{"formula": "Pb5Cu(SeO3)4Cl4", "sg": "C2/c", "xc": "DFT (r2SCAN)", "4p-projected electron count per Se site in the occupied bands": 2.1, "occupied Se 4p band centre relative to the VBM [eV]": -5.35, "3p-projected electron count per Cl site in the occupied bands": 5.6, "occupied Cl 3p band centre relative to the VBM [eV]": -1.87, "2p-projected electron count per O site in the occupied bands": 4.9, "occupied O 2p band centre relative to the VBM [eV]": -3.38}
{"formula": "La2ZnIn2", "sg": "No. 12", "xc": "DFT (r2SCAN)", "formation enthalpy [eV atom⁻¹]": -0.60}
{"formula": "Y5Bi4Te", "sg": "No. 87", "xc": "r²SCAN+rVV10", "density of states at the Fermi level with spin-orbit coupling [per eV per atom]": 0.24}
{"formula": "C12H20Cl2PdS2", "sg": "No. 2", "xc": "hybrid DFT (HSE06)", "calculated bandgap energy [eV]": 3.38}
{"formula": "C7H7N5S", "sg": "No. 15", "xc": "hybrid DFT (HSE06)", "calculated smallest direct band-gap energy Eg,dir [eV]": 3.20, "calculated E_gap with SO coupling [eV]": 3.20}
{"formula": "CoNi", "sg": "No. 166", "xc": "DFT (r2SCAN)", "size of the Ni NMR quadrupolar coupling CQ [MHz]": 0.245, "highest NQR transition frequency for Ni [MHz]": 0.122}
{"formula": "InTa5S8", "sg": "C2/m", "xc": "DFT (r2SCAN)", "optical reflectivity R at 450 nm [%]": 36, "optical reflectivity R at 550 nm [%]": 36, "optical reflectivity R at 633 nm [%]": 38, "optical reflectivity R at 650 nm [%]": 38}
{"formula": "LaAuZn", "sg": "No. 62", "xc": "DFT (r2SCAN)", "L* value": 82, "CIELAB a*": 1, "CIELAB b*": 9, "chroma in the CIE L*a*b* colour space": 9}
{"formula": "ZrNbGa6", "sg": "P4/mmm", "xc": "DFT (r2SCAN)", "NN Ga–Ga separation [angstrom]": 2.71, "closest Nb–Ga contact distance [angstrom]": 2.71, "closest Zr–Ga contact distance [angstrom]": 2.71}
{"formula": "Tl2Pb7", "sg": "No. 162", "xc": "DFT (r2SCAN)", "real relative permittivity (n² − k²) at 633 nm": -14, "imaginary part of the dielectric function at 633 nm": 26}
{"formula": "ZrRh", "sg": "No. 63", "xc": "DFT (r2SCAN)", "bare Drude plasma energy [eV]": 4.50, "smallest principal Drude plasma energy ħω_p [eV]": 3.44, "energy of the lowest-lying plasmon [eV]": 10.26, "solar-weighted absorptance of an optically thick sample [%]": 43, "visible transmittance T_vis at a film thickness of 10 nm [%]": 21, "width of the photon-energy range with hyperbolic dispersion [eV]": 0.00}
{"formula": "Sc2Ru6BC", "sg": "No. 225", "case": "recoil-free γ-ray resonance absorption by ruthenium-99", "xc": "DFT (r2SCAN)", "Ru Mössbauer isomer shift with respect to ruthenium metal [mm/s]": -0.23, "e²qQ for Ru [mm/s]": -0.84, "main component Vzz of the EFG tensor at Ru [×10²¹ V/m²]": -10.9, "asymmetry parameter of the electric field gradient at Ru": 0.00}